Calculated properties

transition-state theory on optB88-vdW//r2SCAN+rVV10 gives the reaction O-H* + Hf(NMe2)4 → O-Hf(NMe2)3* + HNMe2 (Hf(NMe2)4 = tetrakis(dimethylamido)hafnium) at a full inhibitor layer of butanoic acid (bound by nPrCOOH + OH* → C4H7O2* + H2O; 5.0 per nm²) on amorphous HfO2 surface with an OH density of 6.7 nm⁻² (1.19 nm² supercell, gas pressure 10 Pa) (remark: not checked against measurements; from a constrained structure, not a true saddle; one patch of a glass that a learned potential made; with estimated vibrations) a base-10 logarithm of the unimolecular rate constant from the adsorbed state in s⁻¹ at 250 °C of -50.1.